DFT results

Within HSE06 with spin-orbit coupling, monoclinic Pb₅Bi₄ (space group P2₁/m, No. 11) is found to have a SOC-induced band gap narrowing (HSE06) of 0.00 eV.